DFT results

1. MgIn4SnSe8 (space group R3m): r2SCAN+rVV10 (remark: metallic, and in good metals electrons carry most of the heat) K/G 4.28, P-wave velocity V_P 3.66 km/s, shear sound velocity 1.54 km/s, Debye-averaged speed of sound 1.75 km/s, θ_D 174 K, minimum lattice thermal conductivity 0.42 W/mK
2. C8H8Ag2N4O5S (space group P-1): r2SCAN+rVV10 K/G 3.94, P-wave velocity V_P 4.19 km/s, shear sound velocity 1.82 km/s, Debye-averaged speed of sound 2.06 km/s, θ_D 286 K, minimum lattice thermal conductivity 0.95 W/mK